r2SCAN+rVV10 gives a substrate-free ultrathin film of anatase-type TiO₂ (parent space group I41/amd, (101) orientation, 4 cation layers) (2×1 cell, with 2 NH3 taken up on each face per 39 Å² cell) (remark: not checked against measurements) a surface stress fxx (x along the 7.55 Å cell edge, tensile > 0) of 1.67 N/m, a surface stress perpendicular to the 7.55 Å cell edge (tensile positive) of 2.15 N/m and a magnitude of the surface stress fxy (x along the 7.55 Å cell edge) of 0.02 N/m.